With HISS, we obtain for an O vacancy with added NH near the interface of amorphous SiO2 on amorphous InGaZnO4 (3.3 Å into the amorphous InGaZnO4 from interface 1) (remark: one site in one model; shallow levels aren't counted; the passivant doesn't stay bonded at the defect; includes a wider rearrangement of the stack; a more oxidized form may be more stable; its depth differs with its charge) a stable charge state at the VBM of amorphous InGaZnO4 of 6 e.